{"formula": "wurtzite aluminum phosphide", "case": "(11-20) surface plane, 17.4 Å thick film", "xc": "GGA-PBEsol", "mean NN distance [angstrom]": 2.346, "geometric slab thickness excluding atomic radii [angstrom]": 15.78, "shortest interatomic contact [angstrom]": 2.299}